Computed values

* Zn3Sb on amorphous HfO2: r2SCAN (remark: a learned potential made the glass; this method failed a lab check: effective work function on HfO₂) effective work function 3.96 eV
* Mo$_3$Hf/a-HfO$_2$ gate stack: r2SCAN (remark: a learned potential made the glass; this method failed a lab check: effective work function on HfO₂) effective work function 3.70 eV
* IrSc/a-ZrO$_2$ gate stack: r2SCAN (remark: a learned potential made the glass; this method failed a lab check: effective work function on HfO₂) effective work function 3.73 eV
* AlCa/a-Al$_2$O$_3$ gate stack: r2SCAN (remark: a learned potential made the glass; this method failed a lab check: effective work function on HfO₂) effective work function 3.22 eV
* HfTl/a-Al$_2$O$_3$ gate stack: r2SCAN (remark: a learned potential made the glass; this method failed a lab check: effective work function on HfO₂) effective work function 3.91 eV
* LaTa on amorphous Al2O3: r2SCAN (remark: a learned potential made the glass; this method failed a lab check: effective work function on HfO₂) effective work function 3.38 eV
* HfNb/a-Al$_2$O$_3$ gate stack: r2SCAN (remark: a learned potential made the glass; this method failed a lab check: effective work function on HfO₂) effective work function 3.83 eV
* MnRu on amorphous SiO2: r2SCAN (remark: a learned potential made the glass) effective work function 4.29 eV, work function of the parted electrode 4.47 eV, unrelaxed work of separation 0.867 J/m²
* In3Zr on amorphous ZrO2: r2SCAN (remark: a learned potential made the glass; this method failed a lab check: effective work function on HfO₂) effective work function 3.91 eV
* Mg$_3$La/a-HfO$_2$ gate stack: r2SCAN (remark: a learned potential made the glass; this method failed a lab check: effective work function on HfO₂) effective work function 3.22 eV
* Mo$_3$Ni/a-Al$_2$O$_3$ gate stack: r2SCAN (remark: a learned potential made the glass; this method failed a lab check: effective work function on HfO₂) effective work function 4.19 eV
* AlAu/a-Al$_2$O$_3$ gate stack: r2SCAN (remark: a learned potential made the glass; this method failed a lab check: effective work function on HfO₂) effective work function 4.05 eV
* MgTi/a-ZrO$_2$ gate stack: r2SCAN (remark: a learned potential made the glass; this method failed a lab check: effective work function on HfO₂) effective work function 3.57 eV
* AgHf on amorphous SiO2: r2SCAN (remark: a learned potential made the glass) effective work function 3.86 eV, work function of the parted electrode 3.87 eV, unrelaxed work of separation 0.909 J/m²
* NiTi on amorphous ZrO2: r2SCAN (remark: a learned potential made the glass; this method failed a lab check: effective work function on HfO₂) effective work function 3.86 eV
* Tl$_3$Pt/a-SiO$_2$ gate stack: r2SCAN (remark: a learned potential made the glass) effective work function 3.73 eV, work function of the parted electrode 3.60 eV, unrelaxed work of separation 0.138 J/m²
* CuIr/a-Al$_2$O$_3$ gate stack: r2SCAN (remark: a learned potential made the glass; this method failed a lab check: effective work function on HfO₂) effective work function 4.52 eV
* AuHf on amorphous SiO2: r2SCAN (remark: a learned potential made the glass) effective work function 4.17 eV, work function of the parted electrode 3.89 eV, unrelaxed work of separation 1.81 J/m²
* HfNb/a-SiO$_2$ gate stack: r2SCAN (remark: a learned potential made the glass) effective work function 3.74 eV, work function of the parted electrode 3.50 eV, unrelaxed work of separation 3.06 J/m²
* Ba$_3$Ni/a-HfO$_2$ gate stack: r2SCAN (remark: a learned potential made the glass; this method failed a lab check: effective work function on HfO₂) effective work function 3.25 eV
* Ca3Mn on amorphous HfSiO4: r2SCAN (remark: a learned potential made the glass; this method failed a lab check: effective work function on HfO₂) effective work function 3.52 eV
* In$_3$Hf/a-HfSiO$_4$ gate stack: r2SCAN (remark: a learned potential made the glass; this method failed a lab check: effective work function on HfO₂) effective work function 4.27 eV
* RuSb on amorphous SiO2: r2SCAN (remark: a learned potential made the glass) effective work function 4.45 eV, work function of the parted electrode 4.48 eV, unrelaxed work of separation 0.026 J/m²
* GaRu on amorphous HfO2: r2SCAN (remark: a learned potential made the glass; this method failed a lab check: effective work function on HfO₂) effective work function 3.96 eV
* BaTa on amorphous Al2O3: r2SCAN (remark: a learned potential made the glass; this method failed a lab check: effective work function on HfO₂) effective work function 3.26 eV
* Al3Ir on amorphous SiO2: r2SCAN (remark: a learned potential made the glass) effective work function 3.89 eV, work function of the parted electrode 4.11 eV, unrelaxed work of separation 0.915 J/m²
* AgNb/a-HfSiO$_4$ gate stack: r2SCAN (remark: a learned potential made the glass; this method failed a lab check: effective work function on HfO₂) effective work function 4.04 eV
* Pt3Al on amorphous SiO2: r2SCAN (remark: a learned potential made the glass) effective work function 4.84 eV, work function of the parted electrode 5.13 eV, unrelaxed work of separation 0.465 J/m²
* Sc$_3$Pt/a-SiO$_2$ gate stack: r2SCAN (remark: a learned potential made the glass) effective work function 3.25 eV, work function of the parted electrode 3.04 eV, unrelaxed work of separation 3.00 J/m²
* MnMo on amorphous SiO2: r2SCAN (remark: a learned potential made the glass) effective work function 4.18 eV, work function of the parted electrode 3.94 eV, unrelaxed work of separation 2.01 J/m²
* PtSn/a-HfO$_2$ gate stack: r2SCAN (remark: a learned potential made the glass; this method failed a lab check: effective work function on HfO₂) effective work function 4.43 eV
* CoZn/a-ZrO$_2$ gate stack: r2SCAN (remark: a learned potential made the glass; this method failed a lab check: effective work function on HfO₂) effective work function 3.83 eV